{"compound": "Mg7PbSe6Te2", "space_group": "Amm2", "method": "GGA-PBEsol", "calculated Eg (direct) [eV]": 1.957}